Computed values

[DFT-r2SCAN] BaTaO3 [Pm-3m, #221], wavelength: 496, thickness: 200: polarization contrast in reflectance at 496 nm = 0 points